[r2SCAN+U] monoclinic Ni2Co(PO4)2 (P21) (remark: without scattering by spins): κph,a (300 K, r2SCAN+U BTE) = 5.13 W/(m·K), r2SCAN+U phonon thermal conductivity in the b direction at room temperature from the Boltzmann transport equation = 7.79 W/(m·K), c-axis lattice thermal conductivity at room temperature from the Boltzmann transport equation with r2SCAN+U = 5.04 W/(m·K), maximum directional κL at room temperature from the r2SCAN+U phonon Boltzmann transport equation = 7.79 W/(m·K), average lattice thermal conductivity of the isotopically pure crystal at room temperature (BTE, r2SCAN+U) = 6.00 W/(m·K)
[r2SCAN+rVV10] LaCu2Sb2 (P4/nmm): elastic shear modulus = 28 GPa, tensile modulus = 75 GPa
[r²SCAN] (21-34) rhombohedral Mg3OsO6 surface (R-3): vacuum work function = 5.11 eV
[HSE06] triclinic K2Ti12O25 (P1) (remark: without LO-TO splitting): highest optical phonon frequency at Γ = 964 cm⁻¹
[r²SCAN] (001) tetragonal In2GeTe surface (I-42d): specific surface energy = 0.60 J/m^2
[r²SCAN] orthorhombic Sc3IrSi3 (Pnma): cell volume per atom = 17.0 A^3/atom
[HSE06] trigonal CaAg2Te2 (P-3m1): calculated VBM–CBM gap = 1.79 eV
[r²SCAN] cubic TiVTc2 (Fm-3m): phonon contribution to the resistivity at room temperature along the best-conducting axis = 9.04 uOhm cm
[r²SCAN] Mo5GaC2 (Immm): bulk modulus B0 = 265 GPa
[HSE06] trigonal MgGeTeO6 (P-31c): cell volume per atom = 10.8 A^3/atom
[r²SCAN] Co2ZrAl (Fm-3m), (331) surface: vacuum work function = 3.72 eV
[r2SCAN with the gap of HSE06, with independent particles] Mg2ZnAs2 (P3m1): 633 nm k value of the film = 0.15, film n at 633 nm = 3.71
[Boltzmann equation in r2SCAN] monoclinic CaAl2O4 (P21/m): off-diagonal share of the lattice thermal conductivity at room temperature from r2SCAN Boltzmann transport = 3.25 %, anisotropy factor κ_lat(max)/κ_lat(min) at room temperature from the BTE with the r2SCAN meta-GGA = 1.78, lattice thermal conductivity along the least conductive direction at room temperature (r2SCAN) = 12.15 W/(m·K), mean relative phonon linewidth at room temperature (BTE, r2SCAN) = 1.06 %, Tr(κL)/3 at room temperature from DFT (r2SCAN) and the Boltzmann transport equation = 16.68 W/(m·K)
[r²SCAN] CuCd2GaS4 (Cm) (remark: with a line 91% as strong at 234 cm⁻¹): position of the strongest infrared absorption line = 256 cm⁻¹
[r²SCAN] Sc5SbS4 (Immm), (010) surface: vacuum work function = 2.91 eV
[r2SCAN+U] cubic In3VO6 (Ia-3): maximum local magnetic moment = 1.59 μ_B, μ0M = 0.00 T, energy advantage of parallel spin alignment over the best alternative arrangement = -2 meV per magnetic atom
[r²SCAN] (100) rock-salt SrO surface: specific surface energy = 0.62 J/m^2
[r²SCAN] K2NiF4-type Sr2CrO4: heat of formation = -2.80 eV atom⁻¹
[r²SCAN] cubic CsPaO3 (Pm-3m): bulk modulus B0 = 142 GPa
[DD-r2SCANH with spin-orbit coupling] In3GaO6 (R-3): calculated VBM–CBM gap = 3.97 eV
[r²SCAN] spinel CdSc2S4: heat of formation = -1.83 eV atom⁻¹
[r2SCAN, from the Fermi surface] TiNi6Cu (P4/mmm): ⟨ωp⟩ = 3.90 eV
[Boltzmann equation in r2SCAN+rVV10] cubic Ba4SiP4 (P-43n): off-diagonal share of the lattice thermal conductivity at room temperature from r2SCAN Boltzmann transport = 12.76 %, anisotropy factor κ_lat(max)/κ_lat(min) at room temperature from the BTE with the r2SCAN meta-GGA = 1.00, 300 K lattice thermal conductivity (LTC) in the lowest-κ direction from r2SCAN Boltzmann transport calculations = 2.42 W/(m·K), mean relative phonon linewidth at room temperature (BTE, r2SCAN) = 2.52 %, isotropically averaged lattice contribution to the thermal conductivity at room temperature (vdW-corrected r2SCAN) = 2.42 W/(m·K)
[r²SCAN] tetragonal Fe5Ga2Si (I4/mmm): maximum local magnetic moment = 2.62 μ_B, μ0M = 0.00 T, modulus of the electron spin polarization P(EF) = 0.00 %, energy advantage of parallel spin alignment over the best alternative arrangement = -37 meV per magnetic atom
[r²SCAN] Ti3Ru (Immm): current spin polarization (I_maj − I_min)/(I_maj + I_min) = 0.00 %, lowest plasma frequency ωp along any direction = 3.56 eV, largest principal plasma frequency = 4.48 eV, ρλ = 10.2 10⁻¹⁶ Ω m², resistivity × electron MFP, best axis = 7.5 10⁻¹⁶ Ω m², resistivity scaling figure of merit ρ0 × λ (worst axis) = 13.0 10⁻¹⁶ Ω m²
[HSE06, with r2SCAN's spin-orbit correction] tetragonal Zn5SeS4 (I-4m2): calculated bandgap of the photodiode absorber = 2.89 eV
[r²SCAN] TiAl3-type TaGa3: magnetization M = 0.00 μB per atom
[r²SCAN] BaTi5O11 (P21/c): volumetric mass density = 4.55 g/cm^3, energy relative to competing phases = 1 meV atom⁻¹, cohesive energy (E_coh) = 6.71 eV atom⁻¹ [lab value: density 4.58 g/cm³ (monoclinic, X-ray density, X-ray diffraction)]
[Boltzmann equation in r2SCAN] tetragonal Ga2SiTe (P-4m2), temperature: 300: Tr(κL)/3 at room temperature from DFT (r2SCAN) and the Boltzmann transport equation = 16.61 W/(m·K), 300 K lattice thermal conductivity (LTC) in the lowest-κ direction from r2SCAN Boltzmann transport calculations = 12.34 W/(m·K), anisotropy factor κ_lat(max)/κ_lat(min) at room temperature from the BTE with the r2SCAN meta-GGA = 1.52, mean relative phonon linewidth at room temperature (BTE, r2SCAN) = 0.71 %, off-diagonal share of the lattice thermal conductivity at room temperature from r2SCAN Boltzmann transport = 0.21 %
[r²SCAN] (123) tetragonal Cu2BeGeS4 surface (I-4) (remark: may be polar): specific surface energy = 0.65 J/m^2
[r2SCAN+rVV10] tetragonal RbInTe2 (I4/mcm): volumetric mass density = 5.27 g/cm^3, energy relative to competing phases = -83 meV atom⁻¹, cohesive energy (E_coh) = 3.02 eV atom⁻¹
[vdW-DF3-opt2] laitakarite (Bi4Se2S): volumetric mass density = 8.19 g/cm^3, energy relative to competing phases = 7 meV atom⁻¹, total DOS at the Fermi energy = 0.10 per eV per atom [lab value: density 8.12 g/cm³ (laitakarite)]